SevenNet-0 (machine-learned potential) gives In7PAs6 (No. 160) a B0 of 42 GPa.
DFT-r2SCAN gives zinc blende aluminium phosphide (No. 216) a B0 of 91 GPa. When AlP (F-43m) is measured, the bulk modulus is 95 GPa.